Computed values

r2SCAN predicts that a pair made of a strontium atom occupying a lanthanum lattice site and a hafnium atom occupying a lanthanum lattice site (SrLa–HfLa) in A-type lanthanum oxide (lowest-energy configuration for each charge state) (remark: not checked against measurements) has a lowest principal value of the elastic dipole (positive if it expands the crystal) (charge 0) of -5.9 eV, a middle principal value of the elastic dipole (positive if it expands the crystal) (charge 0) of -4.7 eV and a highest principal value of the elastic dipole (positive if it expands the crystal) (charge 0) of 1.9 eV.
r2SCAN predicts that N on O's site next to Sb on Sn's site in rutile SnO2 (space group P42/mnm) (in its lowest form at each charge) (remark: not checked against measurements) has a transition level above valence band (+1/0) of 0.95 eV, a pressure coefficient of the transition level's height above the valence band (+1/0) of -2 meV/GPa and a pressure coefficient of the transition level's depth below the conduction band (+1/0) of 55 meV/GPa.